Calculated properties

At the DFT-PBEsol level, Co substituting for Ir in IrAs3 (Im-3) (1 in 8) shows a calculated electronic gap between occupied and empty levels of 0.000 eV. At the DFT-PBEsol level, a neutral Te-on-In antisite defect (Te_In) in a sheet of InSb2Te4 (28-atom supercell) shows a D(E) averaged from about 0.4 eV below to about 0.4 eV above EF of 0.422 states/eV per atom.